First-principles data

We ran PBE+D3(BJ) on a sheet of Hf2Sn2Se3S5 (Cm) (2 layers) and found that its cleavage energy is 0.38 J/m². When Y incorporated on the Zr sublattice (Y_{Zr}) in monoclinic zirconia (1 of 8 replaced) is calculated with SCAN (remark: doubtful: it includes the strain energy of another functional's geometry), the substitution energy E_sub is 2.64 eV.